low-density a-InGaZnO4 (ρ = 5.53 g/cm³), H atom (neighbours Ga at 1.65 Å (which has 3 O), Zn at 1.76 Å (3 O); nearest O at 2.78 and 2.80 Å) at an O vacancy holding two H (charge 0; as two H on metals; the missing O was bonded to 1 In and 2 Ga; nearest metals Ga at 1.6 Å, In at 2.2 Å, Ga at 2.5 Å, Zn at 2.9 Å and Ga at 3.6 Å)
functional: LAK on r2SCAN geometries
remark: such values missed their lab check, which had only other elements; a learned potential made the glass
quadrupole coupling C_Q of ²H: 0.077 MHz
field-gradient asymmetry η: 0.18